First-principles data

[DFT-LDA] bilayer 3R-MoS2 with stacking sequence AbA-BcB from bottom to top, compressed along the stacking direction at 2 GPa, stacking written bottom first, anions in caps (remark: not checked against measurements): VBM relative to the vacuum level above = -5.478 eV, conduction band minimum relative to the top vacuum level = -4.504 eV
[r2SCAN+rVV10] a free-standing (100) film of 6 cation layers cut from monoclinic (P21/c) HfO2, with 1 × (O replaced by NH) on each face per 27 Å² cell (remark: not checked against measurements): mean cation–anion bond length in cation layer 1 (numbered from the surface, average of the two faces) = 2.089 Å, mean cation–anion bond length in cation layer 2 (numbered from the surface, average of the two faces) = 2.130 Å, mean cation–anion bond length in cation layer 3 (numbered from the surface, average of the two faces) = 2.126 Å
[rev-vdW-DF2] isolated O adatom on an unsupported SnO monolayer (remark: not checked against measurements): E^f[D^0] with O2(g) as the reservoir = -1.05 eV, energy of formation when neutral, tin-rich environment = 1.57 eV, energy of formation when neutral, oxygen-rich environment = -1.05 eV
[HSE06 on r2SCAN+rVV10 geometries] a free-standing (100) film of 6 cation layers cut from monoclinic (P21/c) Hf0.5Zr0.5O2, Hf and Zr in alternate planes, with 1 HF taken up on each face per 27 Å² cell (remark: this method missed its lab check; sensitive to the arrangement of H; the k-mesh can miss a band edge): mean bulk-based ionization potential (IP) of the top and bottom surfaces = 9.08 eV
[r2SCAN with half a core hole] amorphous InGaZnO4, O atom (neighbours Ga at 1.93 Å (which has 6 O), Zn at 1.94 Å (5 O), In at 2.07 Å (5 O)), defect-free, quenched sample 5, 1 eV broadening, energy scale calibrated to ZnO's measured peak (remark: such values missed their lab check; a learned potential made the glass): O K-edge absorption onset at a cross section of 0.25 Mb = 531.48 eV, intensity-weighted mean energy of the O K-edge absorption (528–548 eV) = 538.93 eV, O K-edge NEXAFS peak position (1st of 2) = 534.6 eV, O K-edge NEXAFS peak energy (2nd peak out of 2) = 541.1 eV
[r2SCAN+rVV10] Si(100)-(2×1):H with one H per dimer atom, etch step (*Si)2(*SiH)Si(OH) + H2O(g) → (*Si)(*SiH)Si(OH)2 + *SiH (H2O breaking the Si-Si back bond), A_cell = 1.18 nm²: Si-O distance at the transition state (a bond that the reaction forms) = 1.85 Å, Si-H distance at the transition state (a bond that the reaction forms) = 2.02 Å, scissile O–H bond length in the transition structure = 1.06 Å, TS bond distance of the Si–Si bond cleaved in the reaction = 3.10 Å, lower limit on the imaginary-mode frequency ν_i at the saddle point = 236 1/cm
[r2SCAN-D4//ωB97X-D3(BJ)] gaseous HfBr⁺, singlet, cation of: hafnium monobromide: relative electronic energy of the triplet (singlet = 0) = 0.08 eV
[RPBE on rescaled r2SCAN geometries] cubic Nb (No. 229), free-standing [110] NW (diameter 1.09 nm), 24-atom repeat unit, axial transport at 300 K (remark: not checked against measurements; functionals differ widely on its moments; the k-mesh may miscount a channel): ballistic conductance = 10.9 G₀, Sharvin conductance per unit area = 0.895 ×10¹⁵ S/m², ratio of ballistic conductance per cross-sectional area to that of the bulk = 0.488, bulk-normalized conductivity (CRTA, same τ as bulk) = 0.312